At the PBE level, substitutional O on the N site (O_N) (next to 4 Si) in GeSi5N8 (R-3m) (1 in 16) (remark: doubtful: it includes the strain energy of another functional's geometry) shows a substitutional energy of -0.4 eV.